LiInO2 (space group R-3m, rhombohedral) was studied in DFT (PBEsol), where its lowest q = 0 optical phonon frequency ν_opt (minus sign if imaginary) equals 112.5 cm⁻¹, its one-third of the trace of the high-frequency dielectric tensor equals 4.153, its isotropically averaged refractive index n(λ → ∞) equals 2.038 and its linear birefringence (e-ray index minus o-ray index) equals -0.179.

Within PBEsol+D3(BJ), a sheet of PbHgSeTe (space group P63mc) (1 layer) (remark: doubtful) is found to have an ionisation energy of 6.0 eV.

Measurements on MoC (phase not stated) find a work function of 3.8 eV. the gamma-MoC (11-20) surface (4.4 Å film) was studied in DFT-LDA, where its work function φ equals 4.5 eV.

LaCuSbO (space group P4/nmm) was studied in MACE-MPA-0 (machine-learned potential), where its heat of formation equals -1.8 eV/atom.